DFT results

Compound, Symmetry, Functional, Density of electronic states g(E) within roughly 0.4 eV on either side of the Fermi level [states/eV per atom]
Sn4Au3InCu4, P4mm, PBE+D3(BJ), 0.337